Computed values

Formula, Symmetry, System, Theory, Remark, net magnetization [μB per atom]
Fe3Al, -, "(110)-cut slab, about 8 Å thick, with lithium in place of the outermost iron", r2SCAN meta-GGA, -, 1.00
hcp Co, P63/mmc, "(0001) surface, 4.0 Å film", DFT-LDA, -, 1.72
monoclinic FeNbTe3, P21/m, "2D slab, number of layers: 2", DFT-LDA, -, 0.36
Ge4ZrNbTi2O16, I222, -, DFT (PBEsol), -, 0.01
Be2B, -, "(111)-cut slab, about 11 Å thick, with manganese in place of the outermost beryllium", DFT (PBEsol), -, 0.49
NiPd, -, "(110)-cut slab, ~8 Å slab cut parallel to {100} of the cubic parent structure, with Cu occupying the outermost Ni sites", DFT (PBEsol), -, 0.32
NiFe, -, "(001) film, about 9 Å thick ({10-10} on the underlying hexagonal axes), with Mn for the outermost Fe", LDA (VWN), -, 1.75
Ni(311) surface, -, 9.4 Å thick layer, DFT (PBE), -, 0.66
trigonal Fe2Ni(0001) surface, P-3m1, 7.2 Å thick layer, DFT (PBEsol), -, 2.10
SrCuFeO3, Amm2, "(010) surface, 7.9 Å film", DFT (PBEsol), -, 0.67
rhombohedral AgCrTe2(11-20) surface, R3m, 8.2 Å thick layer, r2SCAN meta-GGA, -, 0.75
orthorhombic FePtNi2(110) surface, Pmmm, 8.4 Å thick layer, DFT (PBEsol), -, 1.15
VO2, -, "(100)-cut slab, with a thickness of about 11 Å", vdW-DF-C09, -, 0.33
orthorhombic FeNiB(010) surface, Ima2, 5.0 Å thick layer, DFT-LDA, -, 0.87
tetragonal YMnAl(100) surface, P4/nmm, 8.4 Å thick layer, DFT-LDA, -, 0.77
orthorhombic Fe2CoPt3Ni2, Fmm2, -, DFT (PBEsol), -, 1.19
trigonal Gd3Sc4InO12, P3m1, -, DFT (PBE), -, 1.05
VBr3, R-3, "sheet, 1 layer", HSE06 hybrid DFT, -, 0.50
rhombohedral FePd(11-20) surface, R-3m, 8.1 Å thick layer, DFT (PBE), -, 1.66
PdCrSb2, -, "(10-10) film, about 7 Å thick, with As for the outermost Sb", DFT (PBE), -, 0.69
HfVO4, I41md, "(110) surface, 9.5 Å film", r2SCAN meta-GGA, -, 0.17
RuCo2, P-3m1, "(0001) surface, 12.2 Å film", DFT (PBEsol), not the ground state; doubtful, 0.98
orthorhombic Ru2CoNi(110) surface, Pmmm, 6.3 Å thick layer, r2SCAN meta-GGA, doubtful, 0.41
monoclinic PtNi4, C2/m, -, RPBE, -, 0.60